Calculated properties

HISS gives Nb$_{2}$Rh(101) (I4/mcm, tetragonal) (film thickness 4.0 Å) (remark: doubtful: it includes the strain energy of another functional's geometry) a surface energy per unit area of 2.48 J/m2. r2SCAN+SOC gives the (11-20) surface of CuZnAs (P63mc) (8.2 Å film) an E$_{vac}$ − E$_{VBM}$ of 4.69 eV. SevenNet-l3i5+D3(BJ) (machine-learned potential) predicts that BaCdBiF(100) (P4/nmm, tetragonal) (film thickness 4.6 Å) has a surface energy per unit area of 0.50 J/m2. PBEsol gives a neutral F vacancy (site 3 of 6) in a sheet of ZnBi2F12 (30-atom cell) a geometric thickness (center to center of the outermost atoms) of 8.122 Å, an average nearest-neighbor outward relaxation at the defect site of 0.679 Å and a largest host-atom relaxation distance of 2.281 Å. LDA gives W$_{4}$S$_{6}$TeSe (Pm, monoclinic) a direction-averaged hole mass m$_{h}$ (harmonic mean) of 0.802 m₀. SG4 predicts that BaAu2GaGe (I-4m2) has a density of states within about 0.4 eV of the Fermi energy of 0.479 states/eV per atom. SCAN+rVV10 gives a neutral La-site vacancy in lanthanum niobate (P2$_{1}$, monoclinic) (24-atom supercell) a total spin magnetic moment of the cell of 3 μB and a maximum spin magnetic moment on a single atom of 0.666 μB. HISS gives Ga$_{2}$AlNP$_{2}$(100) (I$\bar{4}$m2, tetragonal) (film thickness 7.3 Å) a calculated band gap E$_{g}$ of 1.99 eV. HLE17 gives In$_{2}$AlAs$_{3}$(10$\bar{1}$0) (P6$_{3}$mc, hexagonal) (film thickness 10.9 Å) a calculated band gap E$_{g}$ of 1.10 eV. HSE06 gives PtAg(010) (Pmmn, orthorhombic) (film thickness 9.4 Å) a calculated band gap E$_{g}$ of 0.00 eV. MACE-MPA-0 (machine-learned potential) gives Pt on the Pd site in PdAu$_{7}$ (Fm$\bar{3}$m, cubic) (1 out of 4) a ΔE$_{sub}$ of 0.42 eV. PBEsol gives a neutral P-site vacancy (4-fold site) in LiAuP$_{2}$ (Cc, monoclinic) (32-atom supercell) a calculated widest gap in the density of states around E$_{F}$ of 0.401 eV and a calculated gap between the highest occupied and lowest unoccupied levels of 0.000 eV. HSE06 predicts that a neutral Ge-site vacancy (4-fold site) in Sr$_{2}$ZnGa$_{4}$Ge$_{3}$ (P$\bar{4}$m2, tetragonal) (40-site supercell, all Δμ = 0 relative to the elemental phases) (remark: doubtful: it includes the strain energy of another functional's geometry) has an E$_{f}$ of 0.26 eV. HSE06 predicts that Cs$_{2}$PbF$_{6}$(11$\bar{2}$0) (P$\bar{3}$m1, trigonal) (film thickness 12.8 Å) has a calculated band gap E$_{g}$ of 5.61 eV. PBEsol gives a neutral Cu-site vacancy in Sc$_{3}$HfCu$_{2}$ (P4/mmm, tetragonal) (24-site supercell, all Δμ = 0 relative to the elemental phases) an E$_{f}$ of 1.21 eV. vdW-DF3-opt1 gives SrAuBi$_{2}$(100) (P4/nmm, tetragonal) (film thickness 7.1 Å) a density of states within about 0.2 eV of the Fermi energy of 0.712 states/eV per atom. r2SCAN+D3(BJ) predicts that a sheet of TiSn4S9Se (Cm) (2 layers) has an electron affinity of 5.84 eV. r2SCAN gives the (100) surface of Y2ScAu (Imm2) (3.6 Å film) a density of states within about 0.2 eV of the Fermi energy of 1.755 states/eV per atom. LDA predicts that AgInBi(001) (Immm, orthorhombic) (film thickness 5.9 Å) (remark: doubtful: it includes the strain energy of another functional's geometry) has a surface energy per unit area of 0.85 J/m2. r2SCAN+D3(BJ) predicts that Br on the S site in Sb$_{2}$SSe$_{2}$ (R3m, rhombohedral) (1 out of 7) has a lattice parameter along the a axis of 4.052 Å. PBEsol gives tetramanganese nitride (Pm$\bar{3}$m, cubic) a density of states within about 0.4 eV of the Fermi energy of 0.940 states/eV per atom, a spin polarization P close to the Fermi level of 44.50 % and a maximum spin magnetic moment on a single atom of 3.065 μB. Measurements on Mn4N (Pm-3m) find an ordered moment of 3.85 μB (perovskite type, for Mn, Mn(e) site, antiparallel to Mn(f)). r2SCAN gives ZrTi$_{4}$Ir(100) (C2/m, monoclinic) (film thickness 16.1 Å) a workfunction of 3.49 eV. r2SCAN+SOC gives Ti4TaRu5 (P4/mmm) (remark: doubtful) a density of states within about 0.2 eV of the Fermi energy of 0.406 states/eV per atom. vdW-DF-cx predicts that Pb$_{8}$Se$_{5}$STe$_{2}$ (F222, orthorhombic) (remark: doubtful) has a conduction-band effective mass of 0.13 m₀. rVV10 gives In on the Ga site in hexagonal gallium telluride (P6$_{3}$/mmc, hexagonal) (1 out of 16) a density of states within about 0.4 eV of the Fermi energy of 0.044 states/eV per atom. PET-OMat-S (machine-learned potential) predicts that Hf4Pt4AlInSb2 (I-4) has a bulk modulus K of 138 GPa. r2SCAN gives the (10-11) surface of Ti7Ni6 (R-3m) (8.2 Å film) a surface energy per unit area of 2.48 J/m2. HSE12 gives YTa$_{7}$Se$_{4}$ (C2/m, monoclinic) (near configuration) a density of states within about 0.4 eV of the Fermi energy of 0.360 states/eV per atom. PBEsol predicts that the (110) surface of Ca5Ag4Zn (P4/mmm) (10.3 Å film) has a workfunction of 2.91 eV. HSE06 gives TiTa$_{2}$Nb$_{6}$(001) (C2/m, monoclinic) (film thickness 20.1 Å) a density of states within about 0.2 eV of the Fermi energy of 1.074 states/eV per atom. r2SCAN predicts that a sheet of HfSn2S6 has a lattice parameter along the a axis of 6.369 Å and a geometric thickness (center to center of the outermost atoms) of 2.906 Å. PET-OMat-S (machine-learned potential) gives Sn on the Ni site in D011 nickel trialuminide (1 out of 8) a ΔE$_{sub}$ of 3.69 eV.